| Compound | Symmetry | System | Method | Remark | Result |
|---|---|---|---|---|---|
| TaCa6SO7 | F-43m, #216 | - | LAK | - | theoretical E_g 0.0 eV |
| Rh4TiHf3Ge4 | Pm, #6 | - | GGA-PBEsol | - | atomic volume 16 Å3/atom |
| Al5In2P3As4 | R3m, #160 | pressurized to 1 GPa | SCAN | - | electron band mass 0.33 m_0 |
| RuNiGe2 | P2_1/m, #11 | - | PET-OMat-S (machine-learned potential) | - | Hill shear modulus 61.17 GPa; Young's modulus E in the Hill approximation 162.0 GPa; Poisson's ratio (Hill) 0.324; longitudinal wave velocity of the polycrystalline aggregate 5.105 km/s; transverse sound velocity v_t of the polycrystalline aggregate 2.606 km/s; elastic-constant Debye temperature T_D 360.2 K |
| Kr | Fm-3m | at 4 GPa | rVV10 | - | atomic volume 32 Å3/atom |
| Al4B3P3As4 | R3m, #160 | -0.75% uniaxial deformation along [0001] | GGA-PBEsol | - | directionally averaged hole effective mass (harmonic mean) 0.277 m_0; strain energy 0.674 meV per atom; axial stress under uniaxial loading (tensile positive) -1.594 GPa |
| Sn4Cu2Ni | R-3m, #166 | under biaxial strain of -1.5% in the (0001) plane | r²SCAN | - | ε_⊥ (normal to the (0001) plane) 1.444 % |
| Pt2VTiSe8 | P2/m, #10 | - | SevenNet-l3i5 (machine-learned potential) | doubtful: it includes the strain energy of another functional's geometry | formation enthalpy -0.6 eV atom⁻¹ |
| PdHf4 | I4/mmm, #139 | - | MACE-MPA-0 (machine-learned potential) | - | bulk modulus 122 GPa |
| Ga2In3N5 | C2/m, #12 | keeping the In3Al2N5 lattice | GW (G₀W₀@HSE06) | - | theoretical E_g 1.9 eV |
| Al2ScP6 | P6/mmm, #191 | - | vdW-DF3-opt2 | - | density of states within about 0.2 eV of the Fermi energy 0.352 states/eV per atom |
| AgSrTeBr | P4/nmm, #129 | - | HSE | - | theoretical E_g^dir 1.943 eV; directionally averaged hole effective mass (harmonic mean) 0.598 m_0 |
| Mo2W4Nb | Cm, #8 | under biaxial strain of +1.5% in the (001) plane | GGA-PBEsol | - | density of states within about 0.2 eV of the Fermi energy 0.421 states/eV per atom; strain energy 10.47 meV per atom; average of the two in-plane principal stresses (tension taken as positive) 7.071 GPa |
| Pb2La4O | I4/mmm, #139 | -3.6% uniaxial deformation along [100] | GGA-PBEsol | - | atomic volume 29 Å3/atom |
| Sn3AuSr | I4mm, #107 | - | PET-OMat-S (machine-learned potential) | - | C44 0.62 GPa; Poisson's ratio (Hill) 0.470 |
| kyanite (Al2SiO5) | P-1, #2 | under biaxial strain of +2% in the (001) plane | GGA-PBEsol | doubtful: a label or description may not fit the structure that was computed | directionally averaged hole effective mass (harmonic mean) 2.733 m_0; strain energy 7.633 meV per atom; average of the two in-plane principal stresses (tension taken as positive) 6.732 GPa |
| Al2Mn2Ba | I4/mmm, #139 | - | GGA-PBEsol | - | atomic volume 21 Å3/atom |
| Ni3Cu5 | Cmmm, #65 | - | SevenNet-0 (machine-learned potential) | - | Hill shear modulus 47.51 GPa; Young's modulus E in the Hill approximation 129.6 GPa; Poisson's ratio (Hill) 0.364; longitudinal wave velocity of the polycrystalline aggregate 4.986 km/s; transverse sound velocity v_t of the polycrystalline aggregate 2.303 km/s; elastic-constant Debye temperature T_D 342.8 K |
| InNi4Lu2Si3 | P-4m2, #115 | keeping the La2Ni4InSi3 lattice | r²SCAN | - | density of states within about 0.2 eV of the Fermi energy 0.539 states/eV per atom |
| C26H8I2F14N2O4 | P-1, #2 | - | DFT-LDA | doubtful | directionally averaged hole effective mass (harmonic mean) 3.447 m_0 |
| CsCoCl3 | P63/mmc | - | HSE03 | - | theoretical E_g 2.9 eV |
| K2TeCl4I2 | I4/m, #87 | - | r²SCAN | - | electron band mass 0.72 m_0 |
| Cu2BeGeS4 | Ama2, #40 | - | SevenNet-0 (machine-learned potential) | - | Hill shear modulus 27.00 GPa; Young's modulus E in the Hill approximation 72.25 GPa; highest Γ-point phonon frequency of the simulation cell 506.2 cm⁻¹; relative energy vs. I-4 ordering 29.91 meV per atom; Poisson's ratio (Hill) 0.338; longitudinal wave velocity of the polycrystalline aggregate 5.279 km/s |
| Ag2SiS3 | Cc, #9 | - | HSE | - | theoretical E_g^dir 2.593 eV |